First-principles data

Nitrogen substituting for oxygen in Rb<sub>2</sub>HgO<sub>2</sub> (I4/mmm) (1 in every 18 substituted) was studied in r2SCAN meta-GGA, where its unit-cell parameter a equals 4.142 Å, its cell parameter along the c axis equals 14.28 Å, its average distance from the impurity site to its closest neighbour equals 1.967 Å and its atomic volume change ΔΩ/Ω<sub>0</sub> equals 0.551 %.
Within HSE06 hybrid DFT, a neutral lead-site vacancy in monoclinic lead(II) selenate (vs. pure elements, 24 atoms/cell) is found to have a defect formation energy of 6.9 eV.
Within HSE06 hybrid DFT, a neutral rhodium-site vacancy (12-fold site) in BaRh<sub>6</sub>Ge<sub>4</sub> (P-6m2) (33-atom host supercell) is found to have a N(E) within ~0.4 eV of E<sub>F</sub> of 0.283 states/eV per atom.
The (010) surface of Si2GeSn (Fmm2) (9.7 Å film, hydrogen-capped) was studied in DFT (PBEsol), where its ionization energy equals 4.4 eV.
Within r2SCAN meta-GGA, YAu3 (Pmmn) is found to have an E<sub>f</sub> of -0.8 eV per atom.
The (11-20) face of AlB<sub>3</sub>P<sub>2</sub>As<sub>2</sub> (P3m1) (5.1 Å slab) was studied in DFT (PBEsol), where its calculated energy gap equals 0.0 eV.
A neutral platinum-site vacancy (7-fold site) in Ca<sub>3</sub>Pt<sub>7</sub>Al<sub>2</sub> (C2/m) (36-atom host supercell) was studied in HSE06 hybrid DFT, where its N(E) within ~0.4 eV of E<sub>F</sub> equals 0.317 states/eV per atom.
Nitrogen substituting for oxygen (next to 2 Ta) in Sr<sub>3</sub>Ta<sub>2</sub>TiO<sub>9</sub> (P-3m1) (3.7% N-doped) was studied in DFT (PBEsol), where its N(E) within ~0.4 eV of E<sub>F</sub> equals 0.205 states/eV per atom.
La<sub>4</sub>Cu<sub>4</sub>O<sub>4</sub>SSe<sub>3</sub> (P4mm) was studied in HSE06 hybrid DFT, where its calculated largest spacing between adjacent energy levels near the Fermi level equals 2.771 eV and its calculated HOMO-LUMO gap equals 2.771 eV.
A neutral Xe interstitial in Cd2Zn2S3Se (P3m1) (32-atom cell, from the pure elements) was studied in PET-MAD-S 1.6 (machine-learned potential), where its defect formation energy equals 5.3 eV.
Zr4Te5S3 (Cm) was studied in rVV10, where its N(E) within ~0.4 eV of E<sub>F</sub> equals 0.268 states/eV per atom and its mixing enthalpy with respect to P63mc ZrTe<sub>2</sub> and P63mc ZrS<sub>2</sub> equals 13.41 meV atom⁻¹.
Gallium substituting for silicon in MgLa<sub>2</sub>SiO<sub>6</sub> (R-3) (1 in every 4 substituted) was studied in r2SCAN meta-GGA, where its total spin moment per cell equals 0.999 Bohr magnetons and its maximum spin magnetic moment on a single atom equals 0.049 Bohr magnetons.
Within DFT-LDA, the (11-20) face of Ag<sub>3</sub>Cu (P-6m2) (4.2 Å slab) is found to have a N(E) within ~0.2 eV of E<sub>F</sub> of 0.292 states/eV per atom.
Within DFT (PBEsol), the (110) face of Hg<sub>2</sub>SeTe (Pmn2<sub>1</sub>) (12.0 Å slab) is found to have an ionization energy of 5.2 eV.
Within r2SCAN meta-GGA, the (11-20) surface of Ga3BN3P (P3m1) (6.4 Å film) is found to have a calculated direct band gap of 1.510 eV.
Within r2SCAN meta-GGA, the (110) face of disilicon carbide (I4<sub>1</sub>/amd) (8.0 Å slab) is found to have a calculated energy gap of 0.0 eV.